DFT results

Compound & Space group & Case & Functional & Remark & Result \\
\hline
Co$_{5}$Ni$_{2}$Ge$_{4}$ & P3m1 & $\mathrm{Ga_{Co}}$ (next to 7 Co, 6 Ge and 1 Ni), sublattice concentration 1/15 & PBEsol+DMFT & - & maximum PM-phase persistent d-shell moment 0.873 μ_B; largest instantaneous d-shell moment m$_{inst}$ 1.595 μ_B \\
LaPdGa$_{2}$Si & Imm2 & - & r2SCAN+SOC & - & E$_{form}$ -0.78 eV/atom \\
Ga$_{4}$Al$_{4}$TeSe$_{7}$ & P3m1 & $\mathrm{Hg_{Ga}}$ (site 2 of 4), sublattice concentration 1/16 & rVV10 & - & substitutional energy 1.39 eV \\
SrCaYAgSe$_{4}$ & P2/m & - & vdW-DF & - & direction-averaged hole mass m$_{h}$ (harmonic mean) 0.613 m0 \\
La8AsTe4S3 & R-3m & neutral La vacancy (next to 1 As, 2 S and 3 Te), 32-atom cell, from the pure elements & DFT (LDA) & doubtful: it includes the strain energy of another functional's geometry & formation energy 3.03 eV \\
BaBiSbB$_{2}$O$_{7}$ & R3 & - & MACE-MPA-0+D3(BJ) (machine-learned potential) & - & largest normal-mode wavenumber at the simulation cell's Brillouin-zone center 961.9 1/cm \\
TaWGe$_{2}$Si$_{2}$ & P4/mmm & neutral $\mathrm{Ge_{W}}$, 24-atom supercell & DFT (r2SCAN) & - & average outward breathing displacement of the defect's nearest neighbours 0.082 Å; maximum host-atom displacement 0.091 Å \\
Ba2CuGe2O7 & P-421m & N substituting for O (next to 2 Ge), 1 in 28 & DFT (r2SCAN) & - & calculated maximum bandgap in the neighbourhood of the Fermi energy 1.486 eV; calculated occupied-unoccupied gap 0.235 eV \\
CaRuO$_{3}$ & P6$_{3}$22 & $\mathrm{In_{Ca}}$, sublattice concentration 1/6 & MS-PBEl & doubtful: it includes the strain energy of another functional's geometry & substitutional energy 3.79 eV \\
CsTe & Pbam & P substituting for Te, 1 in 16 & revPBE0 & - & calculated maximum bandgap in the neighbourhood of the Fermi energy 1.871 eV; calculated occupied-unoccupied gap 1.871 eV; net spin magnetisation per cell 1 μ_B; maximum site-projected spin moment 0.299 μ_B \\
Nb$_{3}$MoRu (001) & Cmcm & slab thickness = 9.0 Å & vdW-DF-cx & - & density of states within about 0.2 eV of the Fermi energy 0.812 states/eV per atom \\
Sr$_{3}$Al$_{2}$Ge$_{4}$ (110) & C2/m & slab thickness = 15.8 Å & optB88-vdW & doubtful: it includes the strain energy of another functional's geometry & specific surface energy 0.82 J/m^2 \\
Y$_{2}$Sc$_{2}$BBr$_{5}$ & C2/m & neutral $\mathrm{Sc_{Y}}$, relative to the pure elements, supercell of 30 atoms & DFT (LDA) & doubtful: it includes the strain energy of another functional's geometry & formation energy 0.32 eV \\
YIrSi$_{3}$ (100) & I4mm & slab thickness = 8.3 Å & MS-PBEl & doubtful: it includes the strain energy of another functional's geometry & specific surface energy 1.29 J/m^2 \\
ScGaO3 & C2/c & - & DFT-PBEsol & - & B$_{0}$ 161 GPa \\
YIn$_{6}$ (100) & P4/nbm & slab thickness = 9.8 Å & HISS & - & calculated energy gap 0.00 eV \\
YLuNBi & P4/nmm & - & DFT (r2SCAN) & - & calculated energy gap 0.00 eV \\
Ru2Rh3Pt4 & C2/m & (001) surface, 11.6 Å film & hybrid DFT (HSE06) & - & density of states within about 0.2 eV of the Fermi energy 0.941 states/eV per atom \\
SnS (100) & I4/m & slab thickness = 16.6 Å & HISS & doubtful: it includes the strain energy of another functional's geometry & specific surface energy 0.06 J/m^2 \\
Ta$_{4}$MnSi & P4/mcc & - & SevenNet-l3i5 (machine-learned potential) & - & B$_{0}$ 195 GPa \\
Ru$_{3}$Rh & P$\bar{6}$m2 & $\mathrm{Co_{Rh}}$ (site 2 of 2), dopant: Co, 11.1% & DFT (r2SCAN) & - & a-axis length 2.702 Å; c lattice constant 25.59 Å; ⟨d$_{NN}$⟩ (dopant site, 12-fold coordination) 2.652 Å; change in cell volume per atom -0.497 % \\
NaLiBe$_{2}$As$_{2}$ (11$\bar{2}$0) & P$\bar{3}$m1 & slab thickness = 9.5 Å & DFT (LDA) & - & conduction band minimum below the vacuum level 3.48 eV \\
LaPdIn (10$\bar{1}$0) & P$\bar{6}$2m & slab thickness = 19.7 Å & optPBE-vdW & doubtful: it includes the strain energy of another functional's geometry & specific surface energy 1.12 J/m^2 \\
R-phase BiFeO$_{3}$ & - & - & DFT (r2SCAN) & - & calculated maximum bandgap in the neighbourhood of the Fermi energy 1.941 eV; calculated occupied-unoccupied gap 1.941 eV \\
In$_{2}$Ge$_{2}$O$_{7}$ & I4$_{1}$/amd & $\mathrm{Mo_{In}}$, sublattice concentration 1/8 & DFT-PBEsol & doubtful: the moment doesn't fit the electron count, so bands are partly filled on this k-mesh & net spin magnetisation per cell 2.891 μ_B; maximum site-projected spin moment 2.345 μ_B \\
HfSnSe$_{4}$ & P$\bar{3}$m1 & $\mathrm{Ga_{Sn}}$, sublattice concentration 1/6 & DFT-PBEsol & doubtful: the moment doesn't fit the electron count, so bands are partly filled on this k-mesh & calculated maximum bandgap in the neighbourhood of the Fermi energy 0.325 eV; calculated occupied-unoccupied gap 0.000 eV \\
TiTaW14 & Cmmm & neutral W vacancy (site 5 of 6), 32-atom cell & DFT (r2SCAN) & - & density of states within about 0.4 eV of the Fermi energy 0.513 states/eV per atom \\
Ge-III (100) & - & H-terminated 14.8 Å slab & DFT-PBEsol & - & conduction band minimum below the vacuum level 3.99 eV \\
InSbSe$_{3}$ & - & $\mathrm{Pb_{In}}$ in a sheet, dopant: Pb, 25% & DFT-PBEsol & doubtful: the moment doesn't fit the electron count, so bands are partly filled on this k-mesh & calculated maximum bandgap in the neighbourhood of the Fermi energy 0.352 eV; calculated occupied-unoccupied gap 0.000 eV \\
Ba$_{5}$Bi$_{2}$O$_{2}$ (010) & C2/m & slab thickness = 11.1 Å & N12 & doubtful: it includes the strain energy of another functional's geometry & specific surface energy 0.35 J/m^2 \\
Sr$_{2}$SbSnP & P$\bar{1}$ & $\mathrm{Cd_{Sb}}$, sublattice concentration 1/6 & hybrid DFT (HSE06) & - & calculated maximum bandgap in the neighbourhood of the Fermi energy 0.300 eV; calculated occupied-unoccupied gap 0.300 eV; net spin magnetisation per cell 1 μ_B \\
CdGa$_{2}$SiO$_{6}$ & P$\bar{3}$m1 & neutral $\mathrm{Si_{Ga}}$, 40-atom supercell & hybrid DFT (HSE06) & - & calculated maximum bandgap in the neighbourhood of the Fermi energy 1.674 eV; calculated occupied-unoccupied gap 0.000 eV \\